{"formula": "LaYO₃ (lanthanum yttrium oxide)", "sg": "P3m1", "case": "under biaxial strain of -3.6% in the (0001) plane, other dimensions fixed", "xc": "PET-OMat-S (machine-learned potential)", "strain energy per atom [meV/atom]": 45.32, "mean in-plane stress (negative in compression) [GPa]": -14.37}
{"formula": "hexagonal delafossite copper scandium oxide", "case": "-3% isotropic strain within the (0001) plane", "xc": "rigid-ion Morse (force field)", "strain energy per atom [meV/atom]": 20.74, "mean in-plane stress (negative in compression) [GPa]": -9.208}
{"formula": "1T-tin disulfide", "case": "under biaxial strain of -3.6% in the (0001) plane, other dimensions fixed", "xc": "PET-OMat-S+D3(BJ) (machine-learned potential)", "strain energy per atom [meV/atom]": 34.27, "mean in-plane stress (negative in compression) [GPa]": -7.187}
{"formula": "pyrite-type magnesium ditelluride", "sg": "Pa3̄", "case": "-1.5% isotropic strain within the (111) plane", "xc": "GGA-PBE", "strain energy per atom [meV/atom]": 3.329, "mean in-plane stress (negative in compression) [GPa]": -1.215}